Calculated properties

With DFT-HSE06, we obtain for N on Si's site with added H near the interface of nitrided SiO2 on 4H-SiC(11-20) (distance 2.3 Å from interface 1 into 4H-SiC) (remark: one site in one model; shallow levels aren't counted; the passivant doesn't stay bonded at the defect; includes a wider rearrangement of the stack; its depth differs with its charge) a q(E_F = E_VBM), 4H-SiC of 2 e and a most stable charge state when E_F lies at the CBM of 4H-SiC of 0.00 e. With TASK, we obtain for a missing C atom near the Al2O3/4H-SiC(0001) interface (SiC side of interface 1 between Si-face 4H-SiC(0001) and Al2O3, depth 1.4 Å, site with bonds to 4 Si) (remark: one site in one model; shallow levels aren't counted; the defect moves or rebonds away from this site) a q(E_F = E_VBM), 4H-SiC of 2 e and a most stable charge state when E_F lies at the CBM of 4H-SiC of -2 e.